DFT results

beta-aluminium titanate in Cmcm, no. 63, Ta_Ti, 1 in every 6 substituted; r²SCAN (remark: doubtful); total magnetic moment per cell: 1 Bohr magnetons
orthorhombic Ta2NbW3 intermetallic in Cmmm, no. 65, neutral Ta_Nb, 36-site supercell, all Δμ = 0 relative to the elemental phases; PET-OMat-S (machine-learned potential); energy of formation: -0.2 eV
TaWC in P-3m1; HSE06; D(E) averaged from about 0.4 eV below to about 0.4 eV above EF: 0.278 states/eV per atom; VRH shear modulus G: 179.8 GPa; Hill Young's modulus EH: 451.7 GPa; C11: 558.4 GPa; C12: 168.2 GPa; C13: 186.9 GPa
D022 vanadium trialuminide, Ru_Al (site 2 of 2), 1 in every 27 substituted; r²SCAN; D(E) averaged from about 0.4 eV below to about 0.4 eV above EF: 0.478 states/eV per atom
tetragonal Mg4AlSn intermetallic in P4/mmm, no. 123, (101)-oriented surface, 7.7 Å thick film; HSE06 (remark: doubtful: it includes the strain energy of another functional's geometry); surface energy σ: 0.5 J/m2
monoclinic magnesium lead tin sulfide Mg2Pb2SnS5 in C2/m, no. 12, Al_Mg, 1 in every 6 substituted; GGA-PBEsol; theoretical E_LUMO − E_HOMO: 0.000 eV
monoclinic Ti3Cu2Al4 intermetallic in C2/m, no. 12, (010)-oriented surface, 6.4 Å thick film; GGA-PBEsol; theoretical E_gap: 0.0 eV
orthorhombic caesium selenate (Cs2SeO4) in Fmmm, no. 69; r²SCAN; density: 5.585 g/cm3; mean nearest-neighbour distance: 2.128 angstrom; mean nearest-neighbour (NN) distance of selenium for a coordination number of 6: 1.902 angstrom [lab value: Cs2SeO4 (Pnma): density = 4.4528 g/cm³ (293 K)]
tetragonal NdIrInAl4 intermetallic in P4/mmm, no. 123; GGA-PBEsol; net magnetization: 0.5 μB per atom
Sc6RhAs2 in P-62m; SevenNet-0 (machine-learned potential); V/N: 20 Å^3/atom
Mg3La3PdIn2, (10-10) film, about 13 Å thick (on the ordered crystal's own axes), with Ga for the outermost In; GGA-PBEsol; mean nearest-neighbour distance: 2.943 angstrom; distance between the outermost atomic planes: 11.40 angstrom; minimum distance d_min from a substitution site to any atom in the rest of the slab: 2.832 angstrom
tetragonal copper aluminum sulfide Cu3AlS4 in I-42m, no. 121, Cl_S, 1 in every 16 substituted; HSE06; D(E) averaged from about 0.4 eV below to about 0.4 eV above EF: 0.489 states/eV per atom
monoclinic barium yttrium copper selenide BaYCuSe3 in P2_1/m, no. 11; PET-OMat-S (machine-learned potential); ΔEf: -1.6 eV/atom
orthorhombic MgLaCd intermetallic in Cmcm, no. 63; GGA-PBEsol; ΔEf: -0.2 eV/atom
cubic RuCu3Al8 intermetallic in Pm-3m, no. 221, neutral Al_Cu, simulation box of 24 atoms; HSE06; D(E) averaged from about 0.4 eV below to about 0.4 eV above EF: 0.324 states/eV per atom
monoclinic ordered Mg0.25Zn0.75O in P2_1/m, no. 11, (010)-oriented surface, 4.5 Å thick film; r²SCAN; surface energy σ: 2.1 J/m2
hexagonal titanium platinum carbide Ti3PtC2 in P6_3/mmc, no. 194, neutral C_i, 48-site supercell, all Δμ = 0 relative to the elemental phases; HSE06 (remark: doubtful: it includes the strain energy of another functional's geometry); energy of formation: 0.7 eV
orthorhombic Ni2CuAl4 intermetallic in Amm2, no. 38; GGA-PBEsol; V/N: 13 Å^3/atom
tetragonal zirconium iridium phosphide ZrIr5P in P4/mmm, no. 123, neutral V_P, simulation box of 28 atoms; r²SCAN; average outward relaxation of the first-neighbor shell around the defect: -0.061 angstrom; largest atomic shift in the host crystal: 0.061 angstrom
tetragonal Br4Cs5H in I4/mmm, no. 139, (100)-oriented surface, 10.1 Å thick film; GGA-PBEsol; theoretical E_gap: 2.5 eV
orthorhombic indium titanium oxide In2TiO3 in Pnma, no. 62, (100)-oriented surface, 6.0 Å thick film; vdW-DF-cx; ionization potential: 4.3 eV
rhombohedral lead cadmium tin selenide Pb2CdSnSe4 in R-3m, no. 166, neutral V_Se (next to 3 Cd and 3 Pb), simulation box of 32 atoms; GGA-PBEsol; theoretical E_LUMO − E_HOMO: 0.043 eV
hexagonal CoPdNi2 intermetallic in P-6m2, no. 187, (11-20)-oriented surface, 3.8 Å thick film; r²SCAN; theoretical E_gap: 0.0 eV
Ti4TaNb3Ru8 in R-3m, W substituting for Ti (site 1 of 2), 8.33% W; GGA-PBEsol; D(E) averaged from about 0.4 eV below to about 0.4 eV above EF: 0.757 states/eV per atom